Compound  System  Functional  Remark  Overall reaction energy per removed atom [eV]
fluorinated (1̄11) surface of monoclinic HfO₂ with 18.3 F atoms per nm²  reaction Hf* + 4 F* + 2 SiCl4(g) → Hf vacancy + HfF2Cl2(g) + 2 SiFCl3(g) at a top Hf atom (originally bonded to 6 F; already out on the surface, 6.3 Å from its lattice site), in a rebuilt form of the surface, 1.31 nm² cell  r2SCAN+rVV10  this method missed its lab check on which materials etch; the surface has many rebuilt forms, and lower ones may exist; the surface is metastable, as it has a lower form  1.88
(0001) LaF₃ surface  reaction La* + 3 F* + 2 Hdmae(g) → La vacancy + LaF(dmae)2(g) + 2 HF(g) (dmae = 2-dimethylaminoethoxide) at a top La atom (originally bonded to 9 F), 1.33 nm² cell  HSE06-D3(BJ)//r2SCAN+rVV10  r2SCAN+rVV10 missed its lab check on which materials etch  6.09
6-coordinate surface site on α-AlF₃(011̄2)  reaction Al* + 3 F* + 2 HI(g) → Al vacancy + AlFI2(g) + 2 HF(g) at a top Al atom (originally bonded to 6 F), 1.92 nm² cell  RPBE//r2SCAN+rVV10  r2SCAN+rVV10 missed its lab check on which materials etch  3.87
SnF4(001)  reaction Sn* + 4 F* + 2 N2H4(g) → Sn vacancy + SnF4(N2H4)2(g) at a top Sn atom (originally bonded to 6 F), 1.65 nm² cell  rev-vdW-DF2//r2SCAN+rVV10  not checked against measurements  0.78